Simulation summary

| compound | space group | functional | remark | result | observed |
|---|---|---|---|---|---|
| monoclinic Ti<sub>2</sub>FeCoSi | C2/m, no. 12 | r2SCAN | the magnetic order is undecided | largest site-resolved magnetic moment 2.21 μB; saturation magnetization 0.21 T; absolute spin polarisation at the Fermi level 2 % | - |
| monoclinic Mn<sub>2</sub>WO<sub>7</sub> | P2<sub>1</sub>/c, no. 14 | r2SCAN+U+rVV10 | - | largest site-resolved magnetic moment 2.55 μB; saturation magnetization 0.00 T; energy by which FM order is favored over the best competing order -11 meV per magnetic atom | - |
| hexagonal Cu<sub>3</sub>(BO<sub>3</sub>)<sub>2</sub> | P-62m, no. 189 | r2SCAN+U | the magnetic order is undecided | largest site-resolved magnetic moment 0.70 μB; saturation magnetization 0.07 T; energy by which FM order is favored over the best competing order -7 meV per magnetic atom | - |
| monoclinic YNiCoO<sub>4</sub> | P2<sub>1</sub>/c, no. 14 | r2SCAN+U | - | largest site-resolved magnetic moment 1.65 μB; saturation magnetization 0.00 T; energy by which FM order is favored over the best competing order -17 meV per magnetic atom | - |
| CoAlB | C2/m | r2SCAN | - | largest site-resolved magnetic moment 0.67 μB; saturation magnetization 0.15 T; absolute spin polarisation at the Fermi level 42 %; energy by which FM order is favored over the best competing order 5 meV per magnetic atom | - |
| orthorhombic YFeSi | Pnma, no. 62 | PBEsol | the magnetic order is undecided | largest site-resolved magnetic moment 0.45 μB; saturation magnetization 0.00 T; absolute spin polarisation at the Fermi level 0.00 %; energy by which FM order is favored over the best competing order -1 meV per magnetic atom | - |
| tetragonal LaCr<sub>4</sub>N<sub>4</sub> | I4/m, no. 87 | r2SCAN | - | largest site-resolved magnetic moment 2.08 μB; saturation magnetization 0.00 T; absolute spin polarisation at the Fermi level 0.00 %; energy by which FM order is favored over the best competing order -232.3 meV per magnetic atom | - |
| monoclinic FeTaO<sub>4</sub> | P2<sub>1</sub>/c, no. 14 | r2SCAN+U+rVV10 | - | largest site-resolved magnetic moment 3.92 μB; saturation magnetization 0.00 T; energy by which FM order is favored over the best competing order -72 meV per magnetic atom | FeTaO4 (P42/mnm): ordered moment = 2.96 μB (for Fe, 77 K) |